Formula, System, Theory, Shortest Cl-Al distance from the solute [Å], Shortest Cl-Ru distance from the solute [Å], Bader charge of the Cl solute [e], Voronoi volume of the Cl solute [Å³]
Cl on the Ru sublattice at the Σ9 (221)[1-10] symmetric tilt GB of CsCl-ordered RuAl, "most stable site, solute coverage of 1 atom per 0.80 nm²", r²SCAN, 2.34, 2.37, -0.88, 15.9